defect chalcopyrite HgAl2S4; DFT (r2SCAN); no: 2.323; refractive index for polarisation parallel to the c-axis: 2.235